DFT results

- adsorbed W monomer on a pseudomorphic Nb double layer on Ta(110): r2SCAN+rVV10 (remark: this method missed its lab check on metal adatoms; the added element's arrangement is assumed) E_ads (vs. isolated atom, negative = bound) -5.865 eV
- single Co adatom on Ru-substituted Al(111) (Ru in 1/4 of the top layer): r2SCAN+rVV10 (remark: this method missed its lab check on metal adatoms; a lower site may have been missed; the adatom is metastable, as it's lower once it enters or rearranges the surface; functionals disagree on its spin; the added element's arrangement is assumed) E_ads (vs. isolated atom, negative = bound) -2.950 eV
- a single Zr adatom on W(211): PBEsol (remark: the same calculation in r2SCAN+rVV10 missed its lab check on metal adatoms) E_ads (vs. isolated atom, negative = bound) -7.711 eV
- adsorbed Co monomer on a pseudomorphic Ag double layer on Mo(110): RPBE (remark: the same calculation in r2SCAN+rVV10 missed its lab check on metal adatoms; a lower site may have been missed; the added element's arrangement is assumed) E_ads (vs. isolated atom, negative = bound) -2.198 eV
- adsorbed W monomer on S-modified Cu(100) (¼ ML S): r2SCAN+rVV10 (remark: this method missed its lab check on metal adatoms; the adatom is metastable, as it's lower once it enters or rearranges the surface; the added element's arrangement is assumed) E_ads (vs. isolated atom, negative = bound) -4.732 eV